First-principles data

- AgCuZnGeTe4 [I-4]: r2SCANh total magnetic moment per atom 0.00 μB/atom
- Sm2Cr2C3 [C2/m]: r2SCAN (remark: 4f moments left out) total magnetic moment per atom 0.00 μB/atom
- Mg14HgFeSi8O32 [P-1]: r2SCANh (remark: the magnetic order is undecided) total magnetic moment per atom 0.07 μB/atom
- Cd4MnIn2Te8 [I-4m2]: r2SCAN+rVV10 total magnetic moment per atom 0.00 μB/atom
- Tb3Ir3Ga8 [Immm]: r2SCAN (remark: 4f moments left out) total magnetic moment per atom 0.00 μB/atom
- La2O2Te [I4/mmm]: r2SCAN+rVV10 total magnetic moment per atom 0.00 μB/atom
- TiTa5C4 [C2/m]: r2SCAN total magnetic moment per atom 0.00 μB/atom
- AgPtPS2 [Cmc2_1]: r2SCAN+rVV10 total magnetic moment per atom 0.00 μB/atom
- GdCoGa2 [Cmcm]: r2SCAN (remark: the magnetic order is undecided) total magnetic moment per atom 1.82 μB/atom
- Pr3HoO6 [R-3]: r2SCAN (remark: 4f moments left out) total magnetic moment per atom 0.00 μB/atom
- BaSr23Zr4O32 [Cmmm]: r2SCAN0 total magnetic moment per atom 0.00 μB/atom
- Bi2NiO6 [P4_2/mnm]: HSEsol total magnetic moment per atom 0.00 μB/atom
- CaMnO3 [Pnma]: r2SCANh total magnetic moment per atom 0.00 μB/atom
- Ca3Al2As4 [C2/c]: PBEsol total magnetic moment per atom 0.00 μB/atom
- TeSe [P3_121]: r2SCAN+rVV10 total magnetic moment per atom 0.00 μB/atom
- Pd5AlGe [P4/mmm]: r2SCAN total magnetic moment per atom 0.00 μB/atom
- bixbyite-type Fe2O3: r2SCAN+U total magnetic moment per atom 0.00 μB/atom; vs observed: Fe2O3 (γ (maghemite)): saturation moment per atom = 0.478 μB
- Mn11Pd21 [P4/mmm]: PBEsol total magnetic moment per atom 0.61 μB/atom
- Al2Te3 [Pmmn]: optB86b-vdW total magnetic moment per atom 0.00 μB/atom
- Na3Sn4S8 [C2/m]: r2SCAN+rVV10 total magnetic moment per atom 0.00 μB/atom
- Nb10C7 [C2/m]: r2SCAN+rVV10 total magnetic moment per atom 0.00 μB/atom
- HoIrSi [Pnma]: r2SCAN (remark: 4f moments left out) total magnetic moment per atom 0.00 μB/atom
- ZrSiTe [P4/nmm]: r2SCAN total magnetic moment per atom 0.00 μB/atom
- alpha-Bi2Sn2O7 [Cc]: r2SCAN total magnetic moment per atom 0.00 μB/atom
- Pd6Au5As [P4mm]: r2SCAN total magnetic moment per atom 0.00 μB/atom
- BaMnSbF [P4/nmm]: r2SCAN+rVV10 total magnetic moment per atom 0.00 μB/atom
- LaVGe3 [P63/mmc]: r2SCAN+rVV10 total magnetic moment per atom 0.00 μB/atom
- CoAl6 [Cmcm]: r2SCAN total magnetic moment per atom 0.00 μB/atom
- Cd3As2 [Ia-3]: r2SCAN+rVV10 total magnetic moment per atom 0.00 μB/atom
- NaNi2Al [P6_3/mmc]: r2SCAN total magnetic moment per atom 0.00 μB/atom
- YCu2Te3 [C2/m]: PBEsol total magnetic moment per atom 0.00 μB/atom
- Ca3Ga4O9 [Cmm2]: r2SCAN total magnetic moment per atom 0.00 μB/atom